Computed values

Crystal; System; Theory; Remark; Result
Pt(111) surface with a 1/4 ML (2×2) oxygen overlayer in fcc hollow sites; "surface O atom (bonded to Pt, and to Ru of the adsorbate; 0.9 Å above the adsorbate-free surface's top heavy atom) beside the adsorbed product of the step RuCp2 → Ru(C5H5)* + C5H5*, adsorbed at an areal density of 0.94/nm²"; PBEsol ΔSCF on r2SCAN+rVV10 geometries; "its lab check passed, but had no case like this; the program warned about the relaxation's electronic state; the product may have lower forms"; BE(O 1s) relative to the Fermi edge with single-line experimental calibration 529.88 eV
bare (001) surface of monoclinic HfO2; "surface O atom (bonded to Hf, and to O of the adsorbate; 0.1 Å below the adsorbate-free surface's top heavy atom) beside intact adsorbed RuO4, adsorbed at an areal density of 0.95/nm²"; r2SCAN ΔSCF on r2SCAN+rVV10 geometries; "its lab check passed, but had no case like this; the surface is metastable, as it has a lower form; a bond of the surface opens; less sure, as electrons probably drifted into a level that the hole pulls down"; "O 1s BE (vs. E_vac of the adsorbate-free surface, one-point calibration to experiment) 537.63 eV; ΔBE(O 1s) vs. the substrate peak 1.58 eV; O 1s XPS shift due to final-state effects, measured from the substrate's own peak 0.09 eV"
pristine hexagonal La2O3(0001); "surface O atom (bonded to 4 La; 0.8 Å below the adsorbate-free surface's top heavy atom; one of 2 alike) beside reacted NF3 (split into NO (with O from the slab, on La and O) and 3 × F (on La)), adsorbed at an areal density of 0.83/nm²"; HSE06 ΔSCF on r2SCAN+rVV10 geometries; "its lab check passed, but had no case like this; other products may be lower; a little less sure, as it converged slowly"; O 1s BE (vs. E_vac of the adsorbate-free surface, one-point calibration to experiment) 533.10 eV
adsorbate-free Ir(111); "O atom (bonded to C; one of 3 alike) of intact adsorbed Co(CO)3(NO), adsorbed at an areal density of 0.98/nm²"; r2SCAN ΔSCF on r2SCAN+rVV10 geometries; "its lab check passed, but had no case like this; at best metastable, as a reacted form is lower"; BE(O 1s) relative to the Fermi edge with single-line experimental calibration 531.28 eV
(101) face of alpha-cristobalite SiO2 carrying 4.9 hydroxyls per square nanometre as single silanols; "surface O atom (bonded to Si, and to Ge of the adsorbate; 0.1 Å above the adsorbate-free surface's top heavy atom) beside the adsorbed product of the step O-Ge(OMe)3* + Sb(SiMe3)3 → O-Ge(OMe)2(Sb(SiMe3)2)* + SiMe3(OMe) (earlier: Ge(OMe)4 binds at O-H and loses OMe as MeOH), adsorbed at an areal density of 0.61/nm²"; HSE06 ΔSCF on r2SCAN+rVV10 geometries; "its lab check passed, but had no case like this; the product may have lower forms; less sure, as electrons probably drifted into a level that the hole pulls down"; "O 1s BE (vs. E_vac of the adsorbate-free surface, one-point calibration to experiment) 537.20 eV; ΔBE(O 1s) vs. the substrate peak -0.75 eV"
hydroxyl-covered anatase TiO2(001) with a terminal OH density of 4.7 × 10¹⁴ cm⁻²; "surface O atom (bonded to 2 Ti, and to Ti of the adsorbate; 0.8 Å below the adsorbate-free surface's top heavy atom) beside intact adsorbed TiCl4, adsorbed at an areal density of 0.78/nm²"; PBEsol ΔSCF on r2SCAN+rVV10 geometries; "its lab check passed, but had no case like this; the real surface's full reconstruction is left out; a bond of the surface opens"; "O 1s BE (vs. E_vac of the adsorbate-free surface, one-point calibration to experiment) 536.28 eV; ΔBE(O 1s) vs. the substrate peak 0.60 eV"
W(001)/Hf0.5Zr0.5O2 (orthorhombic)/W(001) + 6.0 O/nm²; "O atom (bonded to 2 Zr at 2.13 to 2.23 Å and 2 Hf at 2.16 to 2.23 Å; 2.8 Å from the defect's centre; 4.1 Å into the orthorhombic Hf0.5Zr0.5O2 from the electrode's outer plane that the polarization points towards) at interstitial F (2.5 Å into the orthorhombic Hf0.5Zr0.5O2 from the electrode's outer plane that the polarization points towards) in a stack"; PBEsol ΔSCF on r2SCAN geometries; "atoms' shifts narrowly missed their lab check; one small model of the interface; the stack has a lower, rebuilt form; includes a wider rearrangement of the stack; the oxide's binding energies are probably too high"; O 1s XPS peak position in binding energy (EF = 0, calibrated to one measured peak) 531.05 eV
OH-terminated m-ZrO2(001) (7.5 bridging OH nm⁻²); "surface O atom (bonded to 2 Zr, and to Ti of the adsorbate; 0.9 Å below the adsorbate-free surface's top heavy atom; one of 2 alike) beside the adsorbed product of the step O-H* + Ti(OiPr)4 → O-Ti(OiPr)3* + iPrOH, adsorbed at an areal density of 0.93/nm²"; PBEsol ΔSCF on r2SCAN+rVV10 geometries; "its lab check passed, but had no case like this; the product may have lower forms"; "O 1s BE (vs. E_vac of the adsorbate-free surface, one-point calibration to experiment) 534.74 eV; ΔBE(O 1s) vs. the substrate peak -0.39 eV"
clean (0001) face of Al2O3 in the alpha phase; "surface O atom (bonded to Al, and to W of the adsorbate; 0.8 Å above the adsorbate-free surface's top heavy atom) beside intact adsorbed WOCl4, adsorbed at an areal density of 0.73/nm²"; HSE06 ΔSCF on r2SCAN+rVV10 geometries; "its lab check passed, but had no case like this; partly dissociated, with a bond stretched by over 18%; at best metastable, as a reacted form is lower; a bond of the surface opens; less sure, as electrons probably drifted into a level that the hole pulls down"; "O 1s BE (vs. E_vac of the adsorbate-free surface, one-point calibration to experiment) 537.06 eV; ΔBE(O 1s) vs. the substrate peak 1.83 eV"
adsorbate-free Co(0001); "O atom (bonded to O, and to Co of the surface; one of 2 alike) of intact adsorbed O3, adsorbed at an areal density of 1.19/nm²"; r2SCAN ΔSCF on r2SCAN+rVV10 geometries; at best metastable, as a reacted form is lower; BE(O 1s) relative to the Fermi edge with single-line experimental calibration 530.61 eV
adsorbate-free Pd(111); "O atom (in C5O5W; bonded to C; O-C 1.14 Å) of reacted W(CO)6 (split into C5O5W (on Pd) and CO (on Pd)), adsorbed at an areal density of 0.95/nm²"; r2SCAN ΔSCF on r2SCAN+rVV10 geometries; "its lab check passed, but had no case like this; other products may be lower; a charge-transfer final state, so the main line may lie higher"; BE(O 1s) relative to the Fermi edge with single-line experimental calibration 532.43 eV
clean (111) surface of Cu2O; "surface O atom (bonded to 3 Cu, and to Ga of the adsorbate; 0.4 Å below the adsorbate-free surface's top heavy atom) beside reacted GaEt3 (split into C4H10Ga (on O) and C2H5CuO (with CuO from the slab, with no bond to the surface)), adsorbed at an areal density of 0.81/nm²"; r2SCAN ΔSCF on r2SCAN+rVV10 geometries; "its lab check passed, but had no case like this; another termination may be more stable; the surface is metastable, as it has a lower form; includes a rearrangement of the slab; other products may be lower"; "O 1s BE (vs. E_vac of the adsorbate-free surface, one-point calibration to experiment) 535.89 eV; ΔBE(O 1s) vs. the substrate peak 0.16 eV; initial-state contribution to the O 1s core-level shift relative to the substrate peak -0.10 eV; O 1s XPS shift due to final-state effects, measured from the substrate's own peak 0.26 eV"